Task: estimate the GGA-PBE result for Mo₂CoNiP₂ (#189) (3 GPa).
Answer: volume 12 Å³/atom

Q: What does PBE0@PBE give for MgSnZn₂O₄ (#111) (4 GPa)?
A: The calculated band gap is 2.1 eV.

Task: estimate the GGA-PBEsol result for Li₂TaNbO₆ (#146) (12 GPa).
Answer: volume 10 Å³/atom

Task: estimate the GGA-PBE result for RuCuAl2 (Cmme) (+4.5% shear strain between [010] and [001]).
Answer: density of states within about 0.2 eV of the Fermi level 0.489 states/eV per atom, energy relative to the unstrained cell 6.817 meV/atom and shear stress 3.566 GPa

Q: What does PET-OMat-S (machine-learned potential) give for beta-Ni₃Sb (remark: without LO-TO splitting)?
A: The highest zone-center phonon is 225 cm-1.

Task: estimate the GGA-PBEsol result for TaNbC (#156) (+4.5% (10-10) biaxial strain) (remark: doubtful: the k-mesh, or the interpolation on it, may be too coarse).
Answer: density of states within about 0.2 eV of the Fermi level 0.336 states/eV per atom

Task: estimate the r²SCAN result for Hf3S4Se2 (P-3m1) (remark: doubtful: it includes the strain energy of another functional's geometry).
Answer: formation energy -1.7 eV/atom

Task: estimate the PET-MAD-S 1.6 (machine-learned potential) result for In₂Ga₂N₃As (#25).
Answer: lowest optical phonon at the zone centre (negative if imaginary) 87.99 cm⁻¹

Q: What does LDA give for TaSiC₂ (#6)?
A: The formation energy is 0.1 eV/atom.

Q: What does HSE06@PBE give for a sheet of Sn3S4Se2?
A: The calculated band gap is 1.7 eV.

Task: estimate the LDA result for VFe₃N (#123) (-0.5% (110) biaxial strain).
Answer: density of states within about 0.2 eV of the Fermi level 1.016 states/eV per atom, spin polarisation near the Fermi level 12.80 % and largest spin moment on one atom 2.163 μB

Q: What does PET-OMat-S (machine-learned potential) give for NbWMo₂ (#35) (+3% [100] uniaxial strain)?
A: The volume is 17 Å³/atom.